1. CoNi3Ge4 (Pm), neutral Co vacancy, 32-atom cell, from the pure elements: HSE (remark: doubtful: it includes the strain energy of another functional's geometry) E_form 0.69 eV